| crystal | system | method | remark | result |
|---|---|---|---|---|
| Si₂H₆ adsorbed on Si₀.₅Ge₀.₅(100) with OH on the Si and H on the Ge of each dimer, on alternate sides of the row | not dissociated, surface concentration 0.82E14 cm-2 | rev-vdW-DF2//r²SCAN+rVV10 | not checked against measurements; one random arrangement of the alloy; at best metastable, as a reacted form is lower in r2SCAN+rVV10 | ΔE_ads (negative means binding) -0.42 eV |
| XeF₂ adsorbate on the clean (111) surface of palladium | not dissociated, surface concentration 0.95E14 cm-2 | r²SCAN+rVV10 | this method missed its lab check; at best metastable, as a reacted form is lower in r2SCAN+rVV10 | ΔE_ads (negative means binding) -0.52 eV |
| N2H4 adsorbed on Ru(10-15) precovered with 2.2 tmm per nm² | 1.35 nm² cell, tmm: trimethylenemethane | rev-vdW-DF2 | this method missed its lab check on clean surfaces; the layer rearranges into a lower form than its reference; the layer has a lower arrangement that the search missed; the search may have missed a lower arrangement of the layer | binding energy to the surface (negative if bound) -1.81 eV |
| SiH2(NHtBu)2 adsorbed on Si(111), with one Cl on each top Si atom | coverage 0.65 per nm², intact | ωB97M-V//r²SCAN+rVV10 | not checked against measurements | ΔE_ads (negative means binding) -0.59 eV |
| Si3H8 adsorbed on Si-terminated IrSi(011) (axes b < a < c) precovered with 4.4 PF3 per nm² | slab cell with a surface area of 1.57 nm² | rev-vdW-DF2 | this method missed its lab check on clean surfaces | binding energy to the surface (negative if bound) -0.40 eV |
| B2H6 adsorbed on chlorinated monoclinic HfO2(-111), with 2.3 terminal Cl and 6.9 bridging Cl per nm² | coverage 0.76 per nm², intact | rev-vdW-DF2//r²SCAN+rVV10 | not checked against measurements | ΔE_ads (negative means binding) -0.23 eV |
| Al(CH₃)₂Cl/Al-terminated θ-CuAl₂(001) with 2.2 hfac nm⁻² preadsorbed | 1.83 nm² cell, hfac: hexafluoroacetylacetonate | optB88-vdW//rev-vdW-DF2 | the same calculation in rev-vdW-DF2 missed its lab check on clean surfaces; the layer rearranges into a lower form than its reference; the layer has a lower arrangement that the search missed; the search may have missed a lower arrangement of the layer | binding energy to the surface (negative if bound) -1.11 eV |
| Al(C₂H₅)₃ on the Al/Ir-terminated (110) surface of IrAl at an initial CH₂CHCH₂ coverage of 2.9 nm⁻² | slab cell with a surface area of 1.02 nm² | RPBE//rev-vdW-DF2 | the same calculation in rev-vdW-DF2 missed its lab check on clean surfaces; an adsorbed state may be short-lived; it may split as it lands | binding energy to the surface (negative if bound) 1.11 eV |
| HI adsorbed on Si-terminated MnP-type RhSi(011) (axes b < a < c) precovered with 8.8 I per nm² | 1.58 nm² cell | RPBE//rev-vdW-DF2 | the same calculation in rev-vdW-DF2 missed its lab check on clean surfaces | binding energy to the surface (negative if bound) 0.10 eV |
| Si₃H₈ adsorbed on the Ni/Si-terminated (111) surface of NiSi at an acetylacetonate precoverage of 1.9 nm⁻² | 1.54 nm² cell, acac: acetylacetonate | optB88-vdW//rev-vdW-DF2 | the same calculation in rev-vdW-DF2 missed its lab check on clean surfaces; an adsorbed state may be short-lived | binding energy to the surface (negative if bound) -0.69 eV |
| SiH3(NMe2) adsorbed on InP(100)-(2×2), ending in P dimers with one H each | not dissociated, surface concentration 0.72E14 cm-2 | HSE06-D3//r²SCAN+rVV10 | not checked against measurements | ΔE_ads (negative means binding) -0.65 eV |
| SiMe4 adsorbed on bare hexagonal La2O3(0001) | coverage 0.83 per nm², intact | r²SCAN+rVV10 | not checked against measurements | ΔE_ads (negative means binding) -0.48 eV |
| SiMe3(NMe2) adsorbed on GaN(10-10), with one OH on each top Ga and one H on each top N | not dissociated, surface concentration 1.01E14 cm-2 | rev-vdW-DF2//r²SCAN+rVV10 | not checked against measurements | ΔE_ads (negative means binding) -0.70 eV |
| GaMe3 adsorbed on bare β-Si3N4(10-10) | not dissociated, surface concentration 0.76E14 cm-2 | ωB97M-V//r²SCAN+rVV10 | not checked against measurements; partly dissociated, with a bond stretched by over 18%; at best metastable, as a reacted form is lower in r2SCAN+rVV10 | ΔE_ads (negative means binding) -1.42 eV |
| Ti(CH3CH(CH3)O)4 adsorbed on Si-terminated C54-TiSi2(111) precovered with 2.8 CH3CH(CH3)O per nm² | slab cell with a surface area of 1.82 nm² | rev-vdW-DF2 | this method missed its lab check on clean surfaces; the surface itself rearranges; the search may have missed a lower arrangement of the layer | binding energy to the surface (negative if bound) -0.98 eV |
| SiH2(NEt2)2 adsorbed on fluorinated bixbyite Y2O3(111), with 3.1 bridging F per nm² | not dissociated, surface concentration 0.52E14 cm-2 | RPBE-D3//r²SCAN+rVV10 | not checked against measurements | ΔE_ads (negative means binding) -1.53 eV |